We ran r2SCAN+rVV10 on K2AuBi (Cmcm) and found that its CBM effective mass is 0.36 m0.
When Be2 H8 Li1 Nd1 (No. 147) is calculated with r2SCAN shifted to the HSE06 gap, the refractive index for 589 nm light polarised normal to the c axis is 2.06 and the c-axis refractive index at 589 nm is 2.02.
We ran r2SCAN on Mg2 Sn1 Zn1 (No. 123) and found that its reflectance trough wavelength is 720 nm and its reflectivity at the bottom of the spectral dip is 62 %.
When Co3 Ni1 Sc4 (No. 123) is calculated with r2SCAN, the Sc 3d partial density of states at the Fermi level per eV per Sc atom is 0.32, the Co 3d partial density of states at the Fermi level per eV per Co atom is 0.13 and the Ni 3d partial density of states at the Fermi level per eV per Ni atom is 0.11.